Within r2SCAN+rVV10, one CO2 molecule in organosilicate glass (SiCOH) with two methyl groups to three Si (modelled as Si27C18O45H54) (at one cell's lowest site, centred 2.53 Å from the nearest atom of the undisturbed glass, closest contact O to H 2.45 Å, at rest) (remark: the glass is a bond-switching model) is found to have a harmonic wavenumber of the guest with the glass held still (highest mode) of 2410 cm-1, a harmonic wavenumber of the guest with the glass held still (2nd highest mode) of 1360 cm-1, a harmonic wavenumber of the guest with the glass held still (3rd highest mode) of 640 cm-1, a harmonic wavenumber of the guest with the glass held still (4th highest mode) of 630 cm-1, a harmonic wavenumber of the guest with the glass held still (5th highest mode) of 120 cm-1 and a harmonic wavenumber of the guest with the glass held still (6th highest mode) of 110 cm-1.

One HF molecule in SiO2 (amorphous, low density) (at one cell's bottleneck, in a ring of 11 Si and 11 O atoms, centred 2.77 Å from the nearest atom of the undisturbed glass, closest contact H to O 1.93 Å, at the transition state) was studied in r2SCAN+rVV10 (remark: the glass is a bond-switching model; one of the path's saddles is unconfirmed, so the barrier may be too low; a lower path may be missing), where its harmonic wavenumber of the guest with the glass held still (highest mode) equals 3880 cm-1, its harmonic wavenumber of the guest with the glass held still (2nd highest mode) equals 540 cm-1, its harmonic wavenumber of the guest with the glass held still (3rd highest mode) equals 350 cm-1, its harmonic wavenumber of the guest with the glass held still (4th highest mode) equals 110 cm-1 and its harmonic wavenumber of the guest with the glass held still (5th highest mode) equals 90 cm-1.

One H2O molecule in Ta2O5 with an amorphous structure (at one cell's bottleneck, in a ring of 7 Ta and 7 O atoms, centred 1.98 Å from the nearest atom of the undisturbed glass, closest contact H to O 1.80 Å, at the transition state) was studied in r2SCAN+rVV10 (remark: a learned potential made the glass; bonds of the glass change; for the intact gas, which may also react with the glass; one of the path's saddles is unconfirmed, so the barrier may be too low; a lower path may be missing), where its harmonic wavenumber of the guest with the glass held still (highest mode) equals 3760 cm-1, its harmonic wavenumber of the guest with the glass held still (2nd highest mode) equals 3580 cm-1, its harmonic wavenumber of the guest with the glass held still (3rd highest mode) equals 1550 cm-1, its harmonic wavenumber of the guest with the glass held still (4th highest mode) equals 740 cm-1, its harmonic wavenumber of the guest with the glass held still (5th highest mode) equals 660 cm-1 and its harmonic wavenumber of the guest with the glass held still (6th highest mode) equals 310 cm-1.

One N2 molecule in organosilicate glass (SiCOH) with CH2 as a quarter of its bridges (modelled as Si32C16O48H32) (at one cell's lowest site, centred 2.7 Å from the nearest atom of the undisturbed glass, closest contact N to H 2.58 Å, at rest) was studied in r2SCAN+rVV10 (remark: the glass is a bond-switching model), where its harmonic wavenumber of the guest with the glass held still (highest mode) equals 2490 cm-1, its harmonic wavenumber of the guest with the glass held still (2nd highest mode) equals 110 cm-1, its harmonic wavenumber of the guest with the glass held still (3rd highest mode) equals 90 cm-1, its harmonic wavenumber of the guest with the glass held still (4th highest mode) equals 80 cm-1, its harmonic wavenumber of the guest with the glass held still (5th highest mode) equals 70 cm-1 and its harmonic wavenumber of the guest with the glass held still (6th highest mode) equals 50 cm-1.

Within r2SCAN+rVV10, one CO2 molecule in a-SiC:H (42 at.% H, Si40C44H60) (at one cell's bottleneck, centred 1.45 Å from the nearest atom of the undisturbed glass, closest contact O to H 2.07 Å, at the transition state) (remark: the glass is a bond-switching model; for the intact gas, which may also react with the glass; the barrier is only a lower bound for its path) is found to have a harmonic wavenumber of the guest with the glass held still (highest mode) of 2390 cm-1, a harmonic wavenumber of the guest with the glass held still (2nd highest mode) of 1340 cm-1, a harmonic wavenumber of the guest with the glass held still (3rd highest mode) of 560 cm-1, a harmonic wavenumber of the guest with the glass held still (4th highest mode) of 510 cm-1, a harmonic wavenumber of the guest with the glass held still (5th highest mode) of 320 cm-1 and a harmonic wavenumber of the guest with the glass held still (6th highest mode) of 270 cm-1.

Within r2SCAN+rVV10, one Kr atom in P-doped silica glass (PSG, atomic P/Si = 1/8, Si32P4O74 supercell) (at one cell's lowest site, centred 3.26 Å from the nearest atom of the undisturbed glass, closest contact Kr to O 3.29 Å, at rest) (remark: the glass is a bond-switching model) is found to have a harmonic wavenumber of the guest with the glass held still (highest mode) of 70 cm-1, a harmonic wavenumber of the guest with the glass held still (2nd highest mode) of 50 cm-1 and a harmonic wavenumber of the guest with the glass held still (3rd highest mode) of 20 cm-1.

One CO2 molecule in amorphous hydrogenated carbon (a-C:H) containing 36 at.% hydrogen (C96H54 model) (at one cell's lowest site, centred 2.8 Å from the nearest atom of the undisturbed glass, closest contact O to H 2.45 Å, at rest) was studied in r2SCAN+rVV10 (remark: the glass is a bond-switching model; for the intact gas, which may also react with the glass), where its harmonic wavenumber of the guest with the glass held still (7th highest mode) equals 70 cm-1, its harmonic wavenumber of the guest with the glass held still (8th highest mode) equals 60 cm-1 and its harmonic wavenumber of the guest with the glass held still (9th highest mode) equals 60 cm-1.

One NH3 molecule in borophosphosilicate glass with three B and two P to 14 Si (modelled as Si28B6P4O75) (at one cell's lowest site, centred 2.04 Å from the nearest atom of the undisturbed glass, closest contact N to B 1.61 Å, at rest) was studied in r2SCAN+rVV10 (remark: the glass is a bond-switching model), where its harmonic wavenumber of the guest with the glass held still (7th highest mode) equals 990 cm-1, its harmonic wavenumber of the guest with the glass held still (8th highest mode) equals 940 cm-1, its harmonic wavenumber of the guest with the glass held still (9th highest mode) equals 540 cm-1, its harmonic wavenumber of the guest with the glass held still (10th highest mode) equals 410 cm-1, its harmonic wavenumber of the guest with the glass held still (11th highest mode) equals 310 cm-1 and its harmonic wavenumber of the guest with the glass held still (12th highest mode) equals 280 cm-1.

Within r2SCAN+rVV10, one N2 molecule in HfO2 with an amorphous structure (at one cell's bottleneck, centred 1.59 Å from the nearest atom of the undisturbed glass, closest contact N to Hf 2.22 Å, at the transition state) (remark: a learned potential made the glass; bonds of the glass change; for the intact gas, which may also react with the glass; the gas only turns or shifts at the saddle; a lower path may be missing) is found to have a harmonic wavenumber of the guest with the glass held still (highest mode) of 2490 cm-1, a harmonic wavenumber of the guest with the glass held still (2nd highest mode) of 460 cm-1, a harmonic wavenumber of the guest with the glass held still (3rd highest mode) of 420 cm-1, a harmonic wavenumber of the guest with the glass held still (4th highest mode) of 330 cm-1 and a harmonic wavenumber of the guest with the glass held still (5th highest mode) of 290 cm-1.

One H2 molecule in a-SiOC (9 at.% C, H-free, Si42C10O64 supercell) (at one cell's lowest site, centred 2.94 Å from the nearest atom of the undisturbed glass, closest contact H to O 2.59 Å, at rest) was studied in r2SCAN+rVV10 (remark: the glass is a bond-switching model), where its harmonic wavenumber of the guest with the glass held still (highest mode) equals 4340 cm-1, its harmonic wavenumber of the guest with the glass held still (2nd highest mode) equals 330 cm-1, its harmonic wavenumber of the guest with the glass held still (3rd highest mode) equals 230 cm-1, its harmonic wavenumber of the guest with the glass held still (4th highest mode) equals 190 cm-1 and its harmonic wavenumber of the guest with the glass held still (5th highest mode) equals 130 cm-1.

One CO2 molecule in OSG network (SiCOH) of composition Si22C22O33H66 with as many CH3 groups as silicon atoms (at one cell's lowest site, centred 2.13 Å from the nearest atom of the undisturbed glass, closest contact C to H 2.56 Å, at rest) was studied in r2SCAN+rVV10 (remark: the glass is a bond-switching model), where its harmonic wavenumber of the guest with the glass held still (7th highest mode) equals 100 cm-1, its harmonic wavenumber of the guest with the glass held still (8th highest mode) equals 100 cm-1 and its harmonic wavenumber of the guest with the glass held still (9th highest mode) equals 80 cm-1.

Within r2SCAN+rVV10, one NH3 molecule in a-SiN:H ([H] = 20 at.%, cell composition Si44N62H26) (at one cell's bottleneck, in a ring of 8 Si and 8 N atoms, centred 1.26 Å from the nearest atom of the undisturbed glass, closest contact H to N 1.48 Å, at the transition state) (remark: the glass is a bond-switching model; for the intact gas, which may also react with the glass) is found to have a harmonic wavenumber of the guest with the glass held still (highest mode) of 3490 cm-1, a harmonic wavenumber of the guest with the glass held still (2nd highest mode) of 3390 cm-1, a harmonic wavenumber of the guest with the glass held still (3rd highest mode) of 2650 cm-1, a harmonic wavenumber of the guest with the glass held still (4th highest mode) of 1650 cm-1, a harmonic wavenumber of the guest with the glass held still (5th highest mode) of 1570 cm-1 and a harmonic wavenumber of the guest with the glass held still (6th highest mode) of 1350 cm-1.

Within r2SCAN+rVV10, one H2O molecule in a-SiO2 (1 OH per 6 Si, Si36O75H6 supercell) (at one cell's lowest site, centred 2.45 Å from the nearest atom of the undisturbed glass, closest contact O to H 1.73 Å, at rest) (remark: the glass is a bond-switching model) is found to have a harmonic wavenumber of the guest with the glass held still (highest mode) of 3770 cm-1, a harmonic wavenumber of the guest with the glass held still (2nd highest mode) of 3690 cm-1, a harmonic wavenumber of the guest with the glass held still (3rd highest mode) of 1620 cm-1, a harmonic wavenumber of the guest with the glass held still (4th highest mode) of 530 cm-1, a harmonic wavenumber of the guest with the glass held still (5th highest mode) of 460 cm-1 and a harmonic wavenumber of the guest with the glass held still (6th highest mode) of 290 cm-1.

One CO molecule in Si4O5N2 with an amorphous structure (at one cell's bottleneck, in a ring of 6 Si, 1 N and 5 O atoms, centred 1.98 Å from the nearest atom of the undisturbed glass, closest contact C to O 2.39 Å, at the transition state) was studied in r2SCAN+rVV10 (remark: a learned potential made the glass; for the intact gas, which may also react with the glass), where its harmonic wavenumber of the guest with the glass held still (highest mode) equals 2090 cm-1, its harmonic wavenumber of the guest with the glass held still (2nd highest mode) equals 390 cm-1, its harmonic wavenumber of the guest with the glass held still (3rd highest mode) equals 320 cm-1, its harmonic wavenumber of the guest with the glass held still (4th highest mode) equals 260 cm-1 and its harmonic wavenumber of the guest with the glass held still (5th highest mode) equals 210 cm-1.

Within r2SCAN+rVV10, one H2O molecule in amorphous SiCN:H with a hydrogen content of 21 at.% (simulation cell Si46N32C26H28) (at one cell's bottleneck, in a ring of 9 Si, 4 C and 5 N atoms, centred 1.68 Å from the nearest atom of the undisturbed glass, closest contact H to N 1.52 Å, at the transition state) (remark: the glass is a bond-switching model; for the intact gas, which may also react with the glass) is found to have a harmonic wavenumber of the guest with the glass held still (highest mode) of 3770 cm-1, a harmonic wavenumber of the guest with the glass held still (2nd highest mode) of 2880 cm-1, a harmonic wavenumber of the guest with the glass held still (3rd highest mode) of 1540 cm-1, a harmonic wavenumber of the guest with the glass held still (4th highest mode) of 990 cm-1, a harmonic wavenumber of the guest with the glass held still (5th highest mode) of 710 cm-1 and a harmonic wavenumber of the guest with the glass held still (6th highest mode) of 410 cm-1.

Within r2SCAN+rVV10, one HF molecule in amorphous SiBCN network in which 8% of the atoms are hydrogen (simulation cell Si28B24N54C8H10) (at one cell's lowest site, centred 2.51 Å from the nearest atom of the undisturbed glass, closest contact H to N 1.53 Å, at rest) (remark: the glass is a bond-switching model; for the intact gas, which may also react with the glass) is found to have a harmonic wavenumber of the guest with the glass held still (highest mode) of 2430 cm-1, a harmonic wavenumber of the guest with the glass held still (2nd highest mode) of 1070 cm-1, a harmonic wavenumber of the guest with the glass held still (3rd highest mode) of 1030 cm-1, a harmonic wavenumber of the guest with the glass held still (4th highest mode) of 270 cm-1, a harmonic wavenumber of the guest with the glass held still (5th highest mode) of 70 cm-1 and a harmonic wavenumber of the guest with the glass held still (6th highest mode) of 50 cm-1.

One CH4 molecule in amorphous SiOCN network in which 11% of the atoms are hydrogen (simulation cell Si40O40N18C10H14) (at one cell's bottleneck, in a ring of 11 Si, 2 C, 2 N and 7 O atoms, centred 2.29 Å from the nearest atom of the undisturbed glass, closest contact H to H 1.88 Å, at the transition state) was studied in r2SCAN+rVV10 (remark: the glass is a bond-switching model), where its harmonic wavenumber of the guest with the glass held still (highest mode) equals 3230 cm-1, its harmonic wavenumber of the guest with the glass held still (2nd highest mode) equals 3170 cm-1, its harmonic wavenumber of the guest with the glass held still (3rd highest mode) equals 3140 cm-1, its harmonic wavenumber of the guest with the glass held still (4th highest mode) equals 3030 cm-1, its harmonic wavenumber of the guest with the glass held still (5th highest mode) equals 1580 cm-1 and its harmonic wavenumber of the guest with the glass held still (6th highest mode) equals 1540 cm-1.

Within r2SCAN+rVV10, one He atom in Al2SiO5 with an amorphous structure (at one cell's bottleneck, in a ring of 2 Al, 3 Si and 5 O atoms, centred 1.67 Å from the nearest atom of the undisturbed glass, closest contact He to O 2.08 Å, at the transition state) (remark: a learned potential made the glass) is found to have a harmonic wavenumber of the guest with the glass held still (highest mode) of 700 cm-1 and a harmonic wavenumber of the guest with the glass held still (2nd highest mode) of 440 cm-1.

Within r2SCAN+rVV10, one Ar atom in amorphous AlN (at one cell's bottleneck, centred 1.41 Å from the nearest atom of the undisturbed glass, closest contact Ar to Al 2.11 Å, at the transition state) (remark: a learned potential made the glass; bonds of the glass change; one of the path's saddles is unconfirmed, so the barrier may be too low; a lower path may be missing) is found to have a harmonic wavenumber of the guest with the glass held still (highest mode) of 380 cm-1 and a harmonic wavenumber of the guest with the glass held still (2nd highest mode) of 250 cm-1.

One triplet O2 molecule in organosilica glass (SiCOH) with Si:CH3 = 3:1 (model composition Si30C10O55H30) (at one cell's lowest site, centred 2.56 Å from the nearest atom of the undisturbed glass, closest contact O to H 2.65 Å, at rest) was studied in r2SCAN+rVV10 (remark: the glass is a bond-switching model; the search can miss sites where the gas takes an electron or reacts), where its harmonic wavenumber of the guest with the glass held still (highest mode) equals 1630 cm-1, its harmonic wavenumber of the guest with the glass held still (2nd highest mode) equals 70 cm-1, its harmonic wavenumber of the guest with the glass held still (3rd highest mode) equals 70 cm-1, its harmonic wavenumber of the guest with the glass held still (4th highest mode) equals 60 cm-1 and its harmonic wavenumber of the guest with the glass held still (5th highest mode) equals 40 cm-1.